First-principles data

DFT (PBE) run on CrMnAs2 (Pmn2_1, no. 31) finished: largest atomic magnetic moment = 2.18 Bohr magnetons, magnetic polarization J = 0.78 T, magnitude of the spin polarisation P at the Fermi energy = 48 %, energy advantage of parallel spin alignment over the best alternative arrangement = 25 meV per magnetic atom
r²SCAN+rVV10 run on NiMn2S3 (P6322) finished: largest atomic magnetic moment = 4.20 Bohr magnetons, magnetic polarization J = 0.00 T, energy advantage of parallel spin alignment over the best alternative arrangement = -67 meV per magnetic atom
r²SCAN+U+rVV10 run on K3MnInCl6 (R-3m, no. 166) finished: largest atomic magnetic moment = 4.50 Bohr magnetons, magnetic polarization J = 0.00 T, energy advantage of parallel spin alignment over the best alternative arrangement = -1 meV per magnetic atom
r2SCAN meta-GGA run on Ba2CrNbO6 (R3m, no. 160) finished: largest atomic magnetic moment = 2.26 Bohr magnetons, magnetic polarization J = 0.00 T, energy advantage of parallel spin alignment over the best alternative arrangement = -116 meV per magnetic atom
r2SCAN meta-GGA run on TcCo3 (P6_3/mmc, no. 194) finished: largest atomic magnetic moment = 1.49 Bohr magnetons, magnetic polarization J = 0.00 T, magnitude of the spin polarisation P at the Fermi energy = 0.0 %, energy advantage of parallel spin alignment over the best alternative arrangement = -48 meV per magnetic atom
r2SCAN meta-GGA run on Ba3FeO5 (I422, no. 97) finished: largest atomic magnetic moment = 2.81 Bohr magnetons, magnetic polarization J = 0.00 T, energy advantage of parallel spin alignment over the best alternative arrangement = -3 meV per magnetic atom
r²SCAN+U run on ZnMn4O5 (I-4m2, no. 119) finished: largest atomic magnetic moment = 4.00 Bohr magnetons, magnetic polarization J = 0.00 T, energy advantage of parallel spin alignment over the best alternative arrangement = -161 meV per magnetic atom
DFT (PBE) run on LaSc6S8 (R-3, no. 148) finished: largest atomic magnetic moment = 0.07 Bohr magnetons, magnetic polarization J = 0.03 T, magnitude of the spin polarisation P at the Fermi energy = 39 %, energy advantage of parallel spin alignment over the best alternative arrangement = 1 meV per magnetic atom